Simulation summary

rev-vdW-DF2 gives a bilayer of GaSe-type Ga2SeTe (Te-Ga-Ga-Se from the bottom) on ZrSe2 sliding from AbC AbbA to AbC BccB stacking (sites lettered from the bottom, anions in capitals, strained to a common lattice) (remark: not checked against measurements; rough, as the gap is nearly or fully closed) a change in the electrostatic potential rise from the vacuum below to the vacuum above of -10.1 mV and a 2D switchable OOP polarization (half the absolute change in dipole moment per area) of 0.045 pC/m.
HSE06-D3(BJ) on r2SCAN+rVV10 geometries predicts that a HfSSe (S-Hf-Se from the bottom) on HfSe2 bilayer as its top layer slides from the AbC AbC into the AbC BcA stacking (sites lettered from the bottom, anions in capitals, strained to a common lattice) (remark: not checked against measurements) has a change in the electrostatic potential rise from the vacuum below to the vacuum above of -46.0 mV and a 2D switchable OOP polarization (half the absolute change in dipole moment per area) of 0.204 pC/m.
HSE06-D3(BJ) on r2SCAN+rVV10 geometries gives a parallel bilayer of GaSe-type AlSe sliding from AbbA BccB to AbbA CaaC stacking (sites lettered from the bottom, anions in capitals) (remark: not checked against measurements) a change in the electrostatic potential rise from the vacuum below to the vacuum above of -3.2 mV and a 2D switchable OOP polarization (half the absolute change in dipole moment per area) of 0.014 pC/m.